* rhombohedral VPt2Al4 (#166), +2% strain applied along the [1-100] axis: DFT (PBEsol) (remark: not the ground state) magnetization M 0.00 μB/atom